Simulation summary

(101)-oriented alpha-cristobalite SiO2 with 4.9 Q3 Si-OH surface sites per nm², band of the O-H stretch of hydrogen-bonded OH bonded to Si (the higher in wavenumber of 2 such; one mode per cell) at the reacting site before the step Ge-O-H* + HfCl4 → Ge-O-HfCl3* + HCl (earlier: GeCl4 binds at O-H and loses Cl as HCl, then H2O replaces the grafted group's Cl with OH, releasing HCl (three times)), cell covering 1.6 square nanometres
functional: PBEsol
remark: such values missed their lab check in r2SCAN+rVV10
harmonic wavenumber: 3318 cm-1

O/Ru(0001) at θ = 1/4 ML, hcp hollow sites, (2×2), gain peak (mostly the umbrella of CH3 bonded to C) in the infrared difference spectrum (after less before, reacting groups only, field normal to the surface, 20 cm-1 line width) of the step ZnEt2 → ZnEt* + Et*, cell covering 1.0 square nanometres
functional: r²SCAN+rVV10
remark: such values missed their lab check in r2SCAN+rVV10; the product may have lower forms
harmonic wavenumber: 1398 cm-1

hydroxylated monoclinic HfO2(-111) with terminal and bridging OH densities of 2.3 and 2.3 nm⁻² respectively, band of the symmetric Ga-C stretch of CH2 bonded to C and Ga (2 modes per cell) at the reacting site after the step O-H* + GaEt3 → O-GaEt2* + C2H6, cell covering 1.3 square nanometres
functional: PBEsol
remark: such values missed their lab check in r2SCAN+rVV10; the product may have lower forms; less sure, as it couples to atoms that were held
harmonic wavenumber (intensity-weighted mean): 493 cm-1

H-terminated Si(100)-(2×1) (one H per dimer atom), band of the antisymmetric deformation of CH3 bonded to O (4 modes per cell) at the reacting site after the step Si-H* + SiPh(OMe)3 → Si-SiPh(OMe)2* + MeOH, cell covering 1.2 square nanometres
functional: rev-vdW-DF2
remark: the product may have lower forms
harmonic wavenumber (intensity-weighted mean): 1436 cm-1